DFT results

Pb4 Se4 Sn3 Te4 Zn1 (space group C2/m)
functional: DFT-r2SCAN
average bond length from Sn to its 6 closest atoms: 3.086 Å
average bond length from Zn to its 6 closest atoms: 2.995 Å

Cl8 K1 Pb1 Rb2 Sn1 (space group P-1)
functional: DFT-r2SCAN
average bond length from Sn to its 6 closest atoms: 2.646 Å

Ti2SnS2SeTe3 (space group P1)
functional: r2SCAN+D3(BJ)
average bond length from Sn to its 6 closest atoms: 2.801 Å

Cd2 Pb1 Sn2 Te5 (space group Cm)
functional: DFT-r2SCAN
average bond length from Sn to its 6 closest atoms: 3.163 Å
average bond length from Cd to its 6 closest atoms: 3.099 Å

O16 Sn1 Ti3 Zr4 (space group Pmm2)
functional: DFT-HSE06
average bond length from Sn to its 6 closest atoms: 2.067 Å

GeSnO4 (space group P21/c)
functional: DFT-r2SCAN
average bond length from Sn to its 6 closest atoms: 2.051 Å

Pb5 Se8 Sn1 (space group C2/m)
functional: rVV10
average bond length from Sn to its 6 closest atoms: 3.059 Å
average bond length from Pb to its 6 closest atoms: 3.102 Å

Mg1 Se5 Sn4 (space group C2/m)
functional: DFT-HSE06
average bond length from Sn to its 6 closest atoms: 3.013 Å

O6 Sn2 V1 (space group C2/m)
functional: DFT-r2SCAN
average bond length from Sn to its 6 closest atoms: 2.072 Å
average bond length from V to its 6 closest atoms: 1.948 Å

Pt1 S4 Se2 Sn1 Ti1 (space group Cm)
functional: HSE06+D3
average bond length from Sn to its 6 closest atoms: 2.596 Å
average bond length from Ti to its 6 closest atoms: 2.482 Å

Co2 Cu2 Se8 Sn1 Ti1 (space group C2/m)
functional: DFT-r2SCAN
average bond length from Sn to its 6 closest atoms: 2.671 Å
average bond length from Ti to its 6 closest atoms: 2.550 Å

Zr2TiSnO8 (space group C222)
functional: DFT-HSE06
average bond length from Sn to its 6 closest atoms: 2.062 Å

Ag1 S4 Sn2 Y1 (space group P2/m)
functional: DFT-r2SCAN
average bond length from Sn to its 6 closest atoms: 2.908 Å